crystal  symmetry  functional  result
Sr9Cu2Zn4O14  C2/m  r²SCAN shifted to the HSE06 gap  principal index of refraction at λ = 589 nm with vibration direction 43° from c 1.92; refractive index n at 34° from [100] (λ = 589 nm) 1.93; refractive index for 589 nm light polarised parallel to the b-axis 1.97
RaLa2F8  C2/m  r²SCAN shifted to the HSE06 gap  principal index of refraction at λ = 589 nm with vibration direction 30° from c 1.56; refractive index n at 19° from [100] (λ = 589 nm) 1.57; refractive index for 589 nm light polarised parallel to the b-axis 1.58
K2AcScTe4  P2/m  r²SCAN+rVV10 shifted to the HSE06 gap  RI (λ = 589 nm, ⊥ ab plane) 2.61; refractive index for 589 nm light polarised parallel to the b-axis 3.00; index of refraction for a-polarized light (589 nm) 3.02
C18H16N2S3  C2/c  r²SCAN+rVV10 shifted to the HSE06 gap  refractive index for 589 nm light polarised parallel to the b-axis 1.87; principal index of refraction at λ = 589 nm with vibration direction 47° from c 1.88; refractive index n at 26° from [100] (λ = 589 nm) 2.05